Calculated properties

Crystal & System & Method & Remark & Areal density of O(film)–N(electrode) contacts [per nm²] & Closest O(film)···N(electrode) contact [Å] & Mean interfacial bond length between film O and electrode N [Å] & Areal density of Zn(film)–N(electrode) contacts [per nm²] & Closest Zn(film)···N(electrode) contact [Å] & Mean interfacial bond length between film Zn and electrode N [Å] \\
\hline
short-circuited MoN(0001)/Zn$_{0.67}$Mg$_{0.33}$O(0001)/MoN(0001) capacitor with a wurtzite film and N-terminated electrodes & 8 cation planes thick, ordered alloy with zigzag chains of the rarer cation, NiAs-type MoN strained to fit the film, abrupt single-domain model, at the interface that the polarization points away from & r2SCAN+rVV10 & not checked against measurements; an electrode reconstructed & 3.7 & 1.38 & 1.38 & 3.7 & 2.26 & 2.26 \\